Within r2SCAN meta-GGA, Pt7Cu (Fm-3m) is found to have a Fermi-level DOS projected onto Pt 5d orbitals (per eV per Pt atom) of 1.24 and a Fermi-level DOS projected onto Cu 3d orbitals (per eV per Cu atom) of 0.16.
Within r2SCAN meta-GGA, Mg2ZnSb2 (P3m1) is found to have a linear pressure coefficient of E$_{g}$ of 16.8 meV/GPa, a calculated volume deformation potential of the band gap a$_{V}$ of -0.82 eV, a calculated slope of the minimum direct gap vs. ln(V/V$_{0}$) of -3.45 eV and a B of 48.8 GPa.